1. single W adatom on Mo(110) with 0.25 ML Au substituted into the top layer: r²SCAN+rVV10 (remark: the added element's arrangement is assumed) distance to the nearest Mo atom (at the easiest hop's saddle) 2.30 Å, height above the clean surface's outermost atom (at the easiest hop's saddle) 1.23 Å, Bader charge (at the easiest hop's saddle) 0.13 e, magnitude of its Hirshfeld spin moment (at the easiest hop's saddle) 0.00 μB
2. In-Ga-Zn oxide (amorphous, 4:2:3 metal atomic ratio), In atom (with a share of the trapped electrons; neighbours O at 2.18, 2.19, 2.20 and 2.30 Å; nearest metal In at 3.03 Å; 1.41 Å from the defect) at an O vacancy with one H 3.4 Å away (charge -1; as H on metal; the missing O was bonded to 1 In, 1 Ga and 2 Zn; the metals nearest to the vacant site are In at 1.4 Å, In at 2.1 Å, In at 2.1 Å, Zn at 3.0 Å and Ga at 3.4 Å): r2SCAN meta-GGA (remark: not checked against measurements; a learned potential made the glass; metals trap two of the electrons, and in HSE06 such forms are almost never as stable as charge +1; without the cell's charged background, about 0.2 eV higher per unit of positive charge; with the core hole its sign may differ) initial-state In 1s binding-energy shift (relative to its element's mean in the defect-free film) 0.22 eV, initial-state In 1s binding-energy shift (relative to the same atom without the defect) 0.41 eV
3. gas-phase reaction GeH3OCH3 + CH3OH → GeH2(OCH3)2 + H2: transition-state theory with Eckart tunneling on CCSD(T)//ωB97X-D3(BJ) (remark: the same calculation in ωB97M-V missed its lab check on rates; its basis overbinds saddles with such heavy atoms, so the barrier is probably too low) log10 of the rate constant in cm³ molecule⁻¹ s⁻¹ (100 °C, high-pressure limit) -34.7, log10 of the rate constant in cm³ molecule⁻¹ s⁻¹ (200 °C, high-pressure limit) -30.5, log10 of the rate constant in cm³ molecule⁻¹ s⁻¹ (300 °C, high-pressure limit) -27.7, log10 of the rate constant in cm³ molecule⁻¹ s⁻¹ (400 °C, high-pressure limit) -25.7
4. Ce-substituted Pca2₁ Hf0.5Zr0.5O2, 12.5% of cation sites, ε = 0% (biaxial), (111) film, Hf14Zr14Ce4O64 SQS supercell, uniform P reversal along the tetragonal-mediated path: DFT (PBEsol) (remark: not checked against measurements) switching barrier 37.7 meV per formula unit, energy of the reversed state relative to the start, with the dopants left in place 3.5 meV per formula unit, spontaneous polarization (half the charge switched along c) 48.5 μC/cm²
5. TiN(100) (clean surface), surface Ti atom (bonded to H and 5 N; 0.1 Å above the adsorbate-free surface's top heavy atom; one of 2 alike) beside the adsorbed product of the step H2 → H* + H* (H2 dissociates at a bond to H), θ = 0.86 nm⁻²: r²SCAN on r²SCAN+rVV10 geometries (remark: the product may have lower forms) Bader charge of Ti (ground state) 1.89 e, Bader charge of Ti (with the core hole, counting its charge) 1.50 e
6. ordered Hf0.5Zr0.5O2 (Pc), Al–Y complex (Al_Hf–Y_Hf), polar orthorhombic phase, Hf and Zr in alternate (001) planes, charge -1, spin 1/2, about C1 symmetry, nucleus: O with 1 Al at 1.90 Å, 1 Zr at 2.33 Å and 1 Y at 2.56 Å, with the most spin: HSE06 hybrid DFT (remark: this charge is never the stable one) principal ¹⁷O hyperfine value (smallest in size) 59.6 MHz, principal ¹⁷O hyperfine value (middle in size) 59.8 MHz, principal ¹⁷O hyperfine value (largest in size) -271 MHz, core-polarization part of the isotropic ¹⁷O hyperfine coupling 94.8 MHz
7. surface-bound CH3OH on aluminum-terminated NiAl(100): r²SCAN+rVV10//rev-vdW-DF2 (remark: the same calculation in rev-vdW-DF2 missed its lab check) adsorption energy (negative if bound) -1.16 eV, formation energy (against CH4(g), H2O(g) and H2(g)) 0.12 eV
8. breakup of the free negative ion TeCl(NiPr2)⁻ into Te(NiPr2) and Cl⁻ fragments: ωB97M-V//ωB97X-D3(BJ) (remark: not checked against measurements) dissociation energy at 0 K 0.64 eV
9. H-saturated Si(111) (one H per top Si) after 5.2 nm⁻² of exchange, Cl replacing H, one impact of a neutral 50 eV Ar atom, normal incidence at 0 K, aimed 0.1 Å off the highest Si, the path missing an H 1.5 Å above the top by 0.10 Å and a top-level Si by 0.10 Å, when the force on the projectile is largest: r2SCAN meta-GGA (remark: not checked against measurements; one trajectory, not a mean) potential energy (relative to the slab at rest and the projectile far away) 12.64 eV
10. PtSSe/HfS2 heterobilayer (PtSSe on top, ordered S-Pt-Se from the bottom) under interlayer sliding from AbC AbC to AbC BcA stacking, anion positions in capital letters, lowest plane first, strained to remove the lattice mismatch: DFT-LDA (remark: not checked against measurements) lattice constant 3.580 Å, change in the electrostatic potential step (vacuum above minus below) 168.7 mV, switchable 2D polarization (half the magnitude of the change in the vertical dipole per area) 0.747 pC/m, sliding barrier (out of AbC AbC stacking) 46.36 meV per unit cell, sliding barrier per area (out of AbC AbC stacking) 4.176 meV/Å², sliding barrier (out of AbC BcA stacking) 4.57 meV per unit cell
11. elementary step AlH(CH3)2* → AlH(CH3)* + CH3* on Al3Sc(111) (Al/Sc termination) precovered with 2.5 acetylacetonate per nm², 2.03 nm² cell, acac: acetylacetonate: RPBE//rev-vdW-DF2 (remark: this method puts whole depositions too far uphill) reaction energy (each species adsorbed separately) -0.07 eV
12. gas-phase dissociative ionization e⁻ + Zr(NHtBu)(OMe)3 → Zr(OMe)3 + NHtBu⁺ (rearranged) + 2 e⁻: B2GP-PLYP-D3(BJ)//ωB97X-D3(BJ) (remark: not checked against measurements) thermochemical threshold energy at 0 K 9.00 eV
13. single Zr adatom at a triangular-microfacet step edge (B step) on the (111) face of Al: RPBE (remark: the same calculation in r2SCAN+rVV10 missed its lab check on barriers; the adatom is metastable, as it's lower once it enters or rearranges the surface) hopping barrier on the upper terrace 0.189 eV, hopping barrier along the step's foot 0.164 eV, barrier for descending the step by a hop, from its upper edge 0.838 eV, Ehrlich-Schwoebel barrier by a hop (descent saddle less terrace saddle) 0.822 eV, barrier for descending the step by exchange, from its upper edge 0.007 eV, Ehrlich-Schwoebel barrier by exchange (descent saddle less terrace saddle) -0.009 eV
14. polar orthorhombic ZrO2 (No. 29) with 1.56% of the anions replaced by C and 1.56% of the O sites vacant to balance charge, variable-cell relaxation to zero stress, Zr32CO62 supercell: r²SCAN+rVV10 volume per cation site 34.05 Å³, mean polar displacement of the anions from their fluorite sites 0.247 Å
15. HfO2 on In-terminated InAs(001), O atom (bonded to 1 Si at 1.68 Å and 2 Hf at 2.15 to 2.40 Å; bonded to the added Si; 1.3 Å into the amorphous HfO2 from the interface) at an In dangling bond (backed by two As and one O) with Si in place of the In (charge +1; spin moment 1 μB; 0.1 Å into the InAs from the interface) in a stack: PBEsol ΔSCF on HSE06 geometries (remark: atoms' shifts narrowly missed their lab check; one small model of the interface; the mean of any spin-split line) core-level O 1s binding-energy shift (relative to the same atom without the defect) 1.28 eV
16. HfF4(-111), ligand transfer F* + AlCl(CH3)2 → Cl* + AlF(CH3)2, which hands Cl to a top Hf atom (originally bonded to 6 F), 1.78 nm² cell: RPBE//r²SCAN+rVV10 (remark: not checked against measurements) energy of the most strongly bound state found (relative to the separated reactants) -0.69 eV, reaction energy (from the most strongly bound state found to the separated products) 0.79 eV
17. SiF2CH3 adsorbed on the Si/Ti-terminated Ti5Si3(0001) surface: rev-vdW-DF2 (remark: this method missed its lab check; the program warned about an electronic state) formation energy (against CH4(g), SiH4(g), HF(g) and H2(g)) -4.15 eV
18. In-Ga-Zn oxide (amorphous, 1:3:2 metal atomic ratio), O atom (neighbours Ga at 1.85 Å (which has 4 O), Ga at 1.87 Å (4 O), In at 2.13 Å (5 O)), no defects, quench #7, broadening = 1 eV, energy calibrated to expt. ZnO peak: LAK with a full core hole on r²SCAN geometries (remark: not checked against measurements; a learned potential made the glass) peak cross-section of the O K-edge absorption (1st of 5 peaks) 1.01 Mb, peak cross-section of the O K-edge absorption (2nd of 5 peaks) 1.02 Mb, peak cross-section of the O K-edge absorption (3rd of 5 peaks) 0.99 Mb, peak cross-section of the O K-edge absorption (4th of 5 peaks) 0.52 Mb, peak cross-section of the O K-edge absorption (5th of 5 peaks) 0.42 Mb
19. the reactant complex of the gas-phase oxidative addition Ru(CH2CHCHCH2)(CO)2 + CH3CH2I → Ru(CH2CHCHCH2)(C2H5)I(CO)2, singlet: r²SCAN-D4//ωB97X-D3(BJ) (remark: not checked against measurements) enthalpy at 298 K relative to the separated reactants -83.9 kJ/mol
20. Ni2Al3 (P-3m1), Si diffusion via vacancies, occupying the Ni lattice site, associated with a missing Ni atom: r2SCAN meta-GGA Bader charge of Si (in the lowest state) -1.83 e, magnetic moment of Si (in the lowest state) 0 μB, relaxation volume (in the lowest state) 2.8 Å³, shortest Si-Al distance (in the lowest state) 2.48 Å, shortest Si-Ni distance (in the lowest state) 2.50 Å
21. AlH3(N(CH3)3) adsorbed on Al-terminated RuAl(100) precovered with 2.5 (EtCp) per nm², supercell area of 1.61 nm²: optB88-vdW//rev-vdW-DF2 (remark: the same calculation in rev-vdW-DF2 missed its lab check on clean surfaces; the layer rearranges into a higher form than its reference, and a lower one may exist; the search may have missed a lower arrangement of the layer) adsorption energy (negative if bound) -1.50 eV
22. α-quartz SiO2 (P3221), Ga on Si's site next to Ge on Si's site, charge 0, spin 1/2, about C1 symmetry, nucleus: Si with 4 O at 1.60 to 1.62 Å, 3.97 Å from the atom with the most spin: DD-PBE0 on HSE06 geometries (remark: HSE06, which gave the structure, may spread the hole too far; the isotropic part lacks core polarization) isotropic ²⁹Si hyperfine coupling a 0.69 MHz, axial ²⁹Si hyperfine coupling b (A∥ = a + 2b) -0.31 MHz
23. zircon-type HfSiO4, vanadium replacing Hf, μ_tot(q = -1) = 2 μB, μ_tot(q = -2) = 3 μB: HSE06 hybrid DFT (remark: such energies were too low in their lab check) vertical emission energy if radiative (electron capture at charge -1) 0.75 eV, vertical photoionization energy (electron release from charge -2) 3.25 eV, vertical emission energy if radiative (hole capture at charge -2) 3.99 eV, vertical photoionization energy (hole release from charge -1) 6.49 eV
24. Ti2N (P42/mnm), Sb migration by the vacancy mechanism, on Ti's site, paired with a vacancy of Ti: r2SCAN meta-GGA magnetic moment of Sb (in the lowest state) 0 μB, relaxation volume (in the lowest state) 3.6 Å³, shortest Sb-N distance (in the lowest state) 2.65 Å, shortest Sb-Ti distance (in the lowest state) 2.75 Å